At the r2SCAN+rVV10 level, the etch step SF6(g) → 3 F (each on 1 W) + SF3 (near the surface, with no covalent bond to it), where the SF3 is held as a cation (SF6 breaking its S-F bond) on bare tungsten (110) facet (1.13 nm² cell) shows a fluorine-sulfur distance in the transition-state geometry, for the bond that breaks of 1.67 Å and a lower-bound estimate of the imaginary harmonic frequency at the transition state of 319 1/cm. At the r2SCAN+rVV10 level, the etch step SF6(g) → 2 F (each on 2 Hf) + SF4 (on 1 O) (SF6 breaking its S-F bond) on bare monoclinic HfO2(001) (1.06 nm² cell) (remark: the surface is metastable, as it has a lower form) shows a fluorine-sulfur distance in the transition-state geometry, for the bond that breaks of 2.27 Å and a lower-bound estimate of the imaginary harmonic frequency at the transition state of 229 1/cm. According to r2SCAN+rVV10, the etch step SF6(g) → 2 F (each on 2 Cu) + SF4 (on 1 Cu), where the SF4 is held only through its F, with no bond from its S to the surface (SF6 breaking its S-F bond) on bare copper (100) facet (1.01 nm² cell) (remark: a structure isn't fully relaxed) has a fluorine-sulfur distance in the transition-state geometry, for the bond that breaks of 1.71 Å and a lower-bound estimate of the imaginary harmonic frequency at the transition state of 366 1/cm. According to r2SCAN+rVV10, the etch step SF6(g) → F (on 1 Ti) + SF5 (on 1 O) (SF6 breaking its S-F bond) on anatase TiO2(101) without adsorbates (1.16 nm² cell) has a fluorine-sulfur distance in the transition-state geometry, for the bond that breaks of 2.39 Å and a lower-bound estimate of the imaginary harmonic frequency at the transition state of 218 1/cm.